Calculated properties

Calculations on a free-standing (-111) film of 5 cation layers cut from monoclinic (P21/c) HfO2 (with 1 × (O replaced by 2 F) on each face per 44 Å² cell) with r2SCAN on r2SCAN+rVV10 geometries (remark: not checked against measurements) yield a surface energy (mean of both faces, relative to the crystal and free HF and H2O at 0 K) of 0.35 J/m2, an energy relative to the bulk monoclinic (P21/c) phase and free HF and H2O at 0 K of 94.3 meV per cation, an energy change from the bare film (per O replaced by 2 F, taking up HF and giving off H2O, negative if favorable) of -2.490 eV and a magnitude of the difference between its faces' vacuum levels of 0.00 eV.
With r2SCAN+rVV10, we obtain for a vacuum-separated ZrO₂ (100) slab containing 6 cation layers and constructed from the monoclinic structure (space group P21/c) (with 1 × (3 O → 2 N) substitution on each surface per 28 Å² cell) (remark: not checked against measurements) a surface energy (mean of both faces, relative to the crystal and free NH3 and H2O at 0 K) of 4.87 J/m2, an energy relative to the bulk monoclinic (P21/c) phase and free NH3 and H2O at 0 K of 1403.0 meV per cation, an energy change from the bare film (per 3 O replaced by 2 N, taking up NH3 and giving off H2O, negative if favorable) of 5.046 eV, a magnitude of the difference between its faces' vacuum levels of 0.00 eV and a change in ionisation energy from the bare film (from the bulk band edge, mean of both faces) of -1.86 eV.
With PBEsol on r2SCAN+rVV10 geometries, we obtain for a vacuum-separated Hf₀.₅Zr₀.₅O₂ (111) slab containing 5 cation layers and constructed from the monoclinic structure (space group P21/c) (Hf and Zr ordered on alternate planes, bare 2×1 slab) (remark: not checked against measurements) a surface energy (mean of both faces) of 1.34 J/m2, an energy relative to the bulk monoclinic (P21/c) phase of 409.6 meV per cation and a magnitude of the difference between its faces' vacuum levels of 0.00 eV.
With r2SCAN+rVV10, we obtain for a free-standing (110) film of 4 cation layers cut from rutile (P42/mnm) TiO2 (bare) (remark: not checked against measurements) a surface energy (mean of both faces) of 0.83 J/m2 and a magnitude of the difference between its faces' vacuum levels of 0.00 eV.